| formula | symmetry | case | theory | calculated min. direct gap [eV] |
|---|---|---|---|---|
| HfZrSnS6 | P3m1 | +0.75% biaxial strain in the (0001) plane | HSE06@PBE | 2.601 |